Pt (platinum) (Fm-3m, no. 225), interstitial I atom, ground-state site, I source: HI, by-product: H2; RPBE on rescaled r2SCAN geometries (remark: not checked against measurements; run without spin, though r2SCAN would give the crystal moments; the small cell strains the interstitial, raising its energy); solution energy without ZPE correction: 7.15 eV; energy of solution corrected for zero-point vibrations using r2SCAN frequencies: 7.18 eV
Ir(C2H4)2* dissociation into Ir(C2H4)* and C2H4* on Ir(100); harmonic transition-state theory on rev-vdW-DF2 (remark: this method missed its lab check on barriers; a bond is so stretched that an adsorbate may be little more than its pieces); lg(k_fwd/s⁻¹) at 200 °C: 10.7; lg(k_fwd/s⁻¹) at 300 °C: 11.0; lg(k_fwd/s⁻¹) at 400 °C: 11.3
rearranged form of bare monoclinic HfO2(001), then modified (O replaced by S: 8.5 per nm²), recoil ejection of Hf from the surface, kick along the outward normal to the Hf atom, which has 2 Hf-O and 4 Hf-S bonds to the surface and lies 1.38 Å below the highest atom, 1.06 nm² cell at 0 K, one trajectory after a recoil of 14.1 eV, the departing fragment being the kicked atoms with any ligands that hung on them, less any that have broken away; r2SCAN molecular dynamics (remark: may be off, as the trajectory didn't conserve energy well); sphere-projected magnetic moment of the leaving fragment at 123.25 fs: 0.00 Bohr magnetons; sphere-projected magnetic moment of the leaving fragment at 153.25 fs: 0.00 Bohr magnetons; sphere-projected magnetic moment of the leaving fragment at 204.25 fs: 0.00 Bohr magnetons; sphere-projected magnetic moment of the leaving fragment at 303.25 fs: 0.00 Bohr magnetons
α-cristobalite SiO2(101) surface with a single-silanol density of 4.9 nm⁻², reaction O-Ni(C5H5)* + H2S → O-Ni(SH)* + CpH (co-reactant's ligand exchange; following O-H* + NiCp2 → O-Ni(C5H5)* + CpH; the grafted Ni is bonded to one O of the surface), 1.63 nm² surface cell; transition-state theory on HSE06-D3(BJ)//r2SCAN+rVV10 (remark: r2SCAN+rVV10 missed its lab check on barriers; a spin crossing wasn't calculated; its electronic state is in doubt); log10(k/s⁻¹) from the adsorbed state at 100 °C: -5.5; log10(k/s⁻¹) from the adsorbed state at 200 °C: -1.7; log10(k/s⁻¹) from the adsorbed state at 300 °C: 0.8; log10(k/s⁻¹) from the adsorbed state at 400 °C: 2.5